Calculated properties

| Compound | Space group | System | Functional | Remark | Result |
|---|---|---|---|---|---|
| gas-phase protolysis Ru(C2H5)Cp(CO)2 + N2H4 → Ru(NH2NH)(C2H5)(CO)2 + CpH | - | - | PW6B95-D3(BJ)//ωB97X-D3(BJ) | the same calculation in ωB97M-V missed its lab check on activation energies; the saddle lies below the separated products; part of the path wasn't followed, so the barrier may be higher | enthalpy of the singlet transition state relative to the separated reactants at 298 K 106.4 kJ mol⁻¹ |
| 2H-MoTe2 | P63/mmc | interstitial Si, with the pure elements as reservoirs | HSE06 | a lower state may be missing; not checked against measurements | ΔH_f (E_F = E_VBM + E_g/2) 0.78 eV; defect charge state q (E_F at midgap) 0.00 e; formation energy at the VBM for charge state 0 0.78 eV |
| glassy Ga2O3 | - | Ga atom (bonded to 6 O; to 4 O without the defect; 3.55 Å from the defect) at an O vacancy holding one H (charge +1; as H on metal; the missing O was bonded to 3 Ga; nearest metals Ga at 1.7 Å, Ga at 1.8 Å, Ga at 2.4 Å, Ga at 3.0 Å and Ga at 3.1 Å) | HSE06 on r2SCAN geometries | such values missed their lab check; a learned potential made the glass; includes a lasting rearrangement of the glass | nuclear quadrupole coupling constant C_Q of ⁷¹Ga -13.8 MHz |
| a-In-Ga-O (cation ratio In:Ga = 1:1) | - | In atom (bonded to 6 O; 2.84 Å from the defect) at an O vacancy holding two H (charge 0; as two H on metals; the missing O was bonded to 1 In and 2 Ga; nearest metals Ga at 1.8 Å, In at 2.1 Å, Ga at 2.9 Å, Ga at 3.0 Å and Ga at 3.3 Å) | r2SCAN | such values missed their lab check, which had only other elements; a learned potential made the glass; includes a lasting rearrangement of the glass | ¹¹⁵In nuclear quadrupole coupling constant (C_Q) 311 MHz; η_Q 0.26 |
| β-Ga2O3 (C2/m) with Si on 4.17% of the Ga sites (1.6×10²¹ cm⁻³) | - | periodic array of neutral dopants, site beside 4 O, at the undoped r2SCAN lattice, site symmetry m, no spin-orbit coupling | LAK on r2SCAN geometries | not checked against measurements | no. of mobile electrons per dopant atom 1 |
| otherwise Cl-covered Si(001)-2×1 | - | reaction GeH4(g) → GeH3* + H* (dissociative adsorption) at the two atoms of one dimer (bare Si and bare Si), 2.36 nm² cell | HSE06-D3(BJ)//r2SCAN+rVV10 | not checked against measurements | E_ads of the unreacted molecule (negative = bound) -0.73 eV; energy of the product relative to the separated reactants -2.64 eV |
| CoSi | P213 | free-standing 0.78 nm diameter [100] nanowire, 20 atoms per repeat, as Co10Si10, 300 K, current along the wire | PBEsol on rescaled r2SCAN geometries | not checked against measurements; functionals differ widely on its moments | Sharvin conductance at a Fermi-level offset of -0.2 eV 2.58 G₀; Sharvin conductance at a Fermi-level offset of -0.1 eV 1.56 G₀; Sharvin conductance at a Fermi-level offset of +0.1 eV 2.63 G₀; Sharvin conductance at a Fermi-level offset of +0.2 eV 2.30 G₀ |
| HfZrO4 | P-1 | Gd on Hf's site, an ordered alloy | r2SCAN with HSE06 band edges | a further charge may be stable; this method missed its lab check | only stable charge state -1 e |
| wurtzite GaN(0001) sandwiched between short-circuited Hf(0001) electrodes | - | 8 cation planes thick, hcp Hf strained to fit the film, single domain | r2SCAN+rVV10 | not checked against measurements; an interface reacted | out-of-plane electric field in the film (negative when opposite to the polarization) 7.0 MV/cm |
| gas-phase Si2H6 activation by Pt(PF3)3 through oxidative addition to yield Pt(SiH3)2(PF3)3 | - | - | ωB97X-D3(BJ) | the path may end in a higher isomer of the product | Δ_rS(298 K, 1 bar) -191.7 J/(mol K); vibrational zero-point term in Δ_rH 10.1 kJ mol⁻¹ |
| formation of AlF* and CH3CH(CH2)CH3* from Al(CH3CH(CH2)CH3)F* on the Al-terminated (110) facet of γ-phase TiAl | - | - | harmonic transition-state theory on r2SCAN+rVV10//rev-vdW-DF2 | the same calculation in rev-vdW-DF2 missed its lab check on barriers; the slab's lower magnetic state isn't used | log10 of the forward rate constant in s⁻¹ at 200 °C 6.7; log10 of the forward rate constant in s⁻¹ at 300 °C 7.8; log10 of the forward rate constant in s⁻¹ at 400 °C 8.5; base-10 logarithm of the per-site reverse rate constant in s⁻¹ at 300 °C and unit coverages 12.8 |
| reaction hfac* + O* → CF3C(O)CC(CF3)O* + OH* on Rh(111) | - | hfac: hexafluoroacetylacetonate | harmonic transition-state theory on RPBE//rev-vdW-DF2 | - | log₁₀(k_1/s⁻¹), forward step, per site with θ = 1 for each adsorbed reactant, T = 200 °C 3.9; log₁₀(k_1/s⁻¹), forward step, per site with θ = 1 for each adsorbed reactant, T = 300 °C 5.7; log₁₀(k_1/s⁻¹), forward step, per site with θ = 1 for each adsorbed reactant, T = 400 °C 6.9; base-10 logarithm of the per-site reverse rate constant in s⁻¹ at 300 °C and unit coverages 5.8 |
| gas-phase protolysis Ir(acac)(cod) + CH3OH → Ir(CH3O)(cod) + Hacac | - | Hacac: acetylacetone (enol), acac: acetylacetonate, cod: 1,5-cyclooctadiene | PW6B95-D3(BJ)//ωB97X-D3(BJ) | the same calculation in ωB97M-V missed its lab check on transition metals' reaction enthalpies | ΔH_r(T = 298 K) 144.8 kJ mol⁻¹ |
| gas-phase reaction TiCl3(NHiPr) → TiCl3 + NHiPr | - | - | a collision-limit estimate on PBE0-D3(BJ) | not checked against measurements | log10(k∞,max/s⁻¹) at 200 °C -14.8; log10(k∞,max/s⁻¹) at 300 °C -8.7; log10(k∞,max/s⁻¹) at 400 °C -4.5 |
| amorphous WO3 with 4.1 OH per nm² (a model of tungsten's native oxide) | - | reaction O-H* + Ru(acac)2(CO)2 → O-Ru(acac)(CO)2* + Hacac (Ru(acac)2(CO)2 = bis(acetylacetonato)dicarbonylruthenium), 1.46 nm² cell | r2SCAN+rVV10 | not checked against measurements; one patch of a glass that a learned potential made | energy change of reaction from isolated reactants to adsorbed products -0.94 eV; overall energy change of reaction from isolated reactants to isolated products -0.08 eV; by-product desorption energy 0.87 eV |
| gaseous Y(SiH3)Cl2 | - | name: dichloro(silyl)yttrium | ωB97M-V//ωB97X-D3(BJ) | - | Si 3p AO contribution to the ionized MO (vertical ionization) 62 %; H 1s AO contribution to the ionized MO (vertical ionization) 9 %; Y 5s AO contribution to the ionized MO (vertical ionization) 7 %; Y 4d AO contribution to the ionized MO (vertical ionization) 7 %; Si 3s AO contribution to the ionized MO (vertical ionization) 5 %; proportion of the orbital vacated on vertical ionisation lying outside the occupied shells of the free atoms 6 % |